With r²SCAN, we obtain for intermetallic Pd3Cu4 (space group No. 166) a magnetic moment per atom of 0.00 μB/atom.
Calculations on zirconium monoboride (space group No. 55) with GGA-PBE yield a magnetic moment per atom of 0.00 μB/atom.